{"compound": "a-InGaZnO4", "system": "Zn atom (neighbours O at 1.91, 1.97 and 2.03 Å; H at 1.67 Å; nearest metal Ga at 3.08 Å; 1.58 Å from the defect) at an O vacancy holding one H (charge -1; as H on metal; the missing O was bonded to 2 In, 1 Ga and 1 Zn; nearest metals Zn at 1.6 Å, Ga at 2.2 Å, In at 2.4 Å, Ga at 3.1 Å and In at 3.3 Å)", "method": "HSE06 on r2SCAN geometries", "remark": "such values missed their lab check; a learned potential made the glass; metals trap two of the electrons, and in HSE06 such forms are almost never as stable as charge +1", "quadrupole coupling C_Q of ⁶⁷Zn [MHz]": 13.3, "field-gradient asymmetry η": 0.59}